Calculated properties

r2SCAN meta-GGA run on Ag2Pb2Fe3O6 (C2/m) finished: net moment = 0.00 μB/atom
MACE-MPA-0 (machine-learned potential) run on Fe9Ni (No. 187) finished: energy of formation = 0.12 eV/atom
DFT (PBEsol) run on CsCl-type AlRu finished: bulk modulus = 219 GPa; vs expt.: bulk modulus = 208 GPa
AM05 run on Co3YB2 (No. 191) finished: theoretical band gap = 0.00 eV; vs expt.: band gap = 0 eV (a metal, no gap)